Crystal; Space group; System; Functional; Remark; Isotropic ²⁷Al hyperfine coupling a [MHz]; Axial ²⁷Al hyperfine coupling b (A∥ = a + 2b) [MHz]
alpha-Al₂O₃; R3̄c; La_Al defect, charge +1, spin 1/2, about C1 symmetry, nucleus: Al with 6 O at 1.78 to 2.05 Å, 2.01 Å from the atom with the most spin; PBEsol on HSE06 geometries; the isotropic part lacks core polarization; -10.3; 0.60
wurtzite AlN; P6₃mc; C_N-v_N complex, charge +1, spin 1/2, about Cs symmetry, nucleus: Al with 2 N at 1.84 Å and 1 C at 1.85 Å, 3.47 Å from the atom with the most spin; r2SCAN on HSE06 geometries; the isotropic part lacks core polarization; -21.4; 3.87